First-principles data

- NaLiTaVO6 (space group R3): DFT-LDA cell volume per atom 10 Å3/atom
- Fe7Mo6 (space group R-3m): DFT (PBEsol) electronic density of states near the Fermi level (within about 0.4 eV) 1.212 states/eV per atom, electron spin polarization in an energy window around EF -5.46 %, largest single-site spin moment (m_max) 0.760 μB
- monoclinic AlNi (space group C2/m): SevenNet-0 (machine-learned potential) formation energy per atom -0.5 eV atom⁻¹; vs observed: AlNi (β′, Pm-3m): formation enthalpy -118 kJ/mol (298 K)
- hexagonal MoCrCN (space group P-6m2): DFT (PBE) (remark: doubtful: it includes the strain energy of another functional's geometry) formation energy per atom -0.3 eV atom⁻¹
- CoCl2, 2D sheet: DFT (PBE) largest single-site spin moment (m_max) 2.510 μB
- Al3N2As (space group P3m1), (11-20) surface, 9.8 Å film: vdW-DF-cx E_vac − EF 4.0 eV
- CdI2-type FeBr2, 2D sheet, 4 layers: DFT (PBE) electronic density of states near the Fermi level (within about 0.2 eV) 1.056 states/eV per atom, electron spin polarization in an energy window around EF -100 %, largest single-site spin moment (m_max) 3.363 μB
- cubic Co2BeSi (space group Fm-3m), (110)-oriented surface, 7.5 Å film: DFT-LDA (remark: doubtful: it includes the strain energy of another functional's geometry) specific surface energy 2.8 J/m^2
- CuPt-ordered InGaSb2 (space group R3m), (11-20) surface, 8.9 Å film: DFT (PBEsol) average nearest-neighbor distance ⟨dNN⟩ 2.686 Å, slab thickness between the outermost nuclei 7.623 Å, minimum atomic pair distance r_min 2.636 Å
- HfZrGe2O8 (space group I-4m2), Al substituting for Ge (site 1 of 2), 1 in 6: DFT (PBEsol) (remark: doubtful) total spin moment ms of the cell 0.934 μB
- vacancy-ordered double perovskite PtRb2I6, neutral antisite I on the Pt sublattice, 36-atom cell, from the pure elements: MACE-MPA-0+D3(BJ) (machine-learned potential) ΔEf 1.6 eV
- rhombohedral Al7P4As3 (space group R3m), neutral missing As atom (site 3 of 3), 42-atom cell: DFT (PBE) (remark: doubtful) total spin moment ms of the cell 0.111 μB, largest single-site spin moment (m_max) 0.005 μB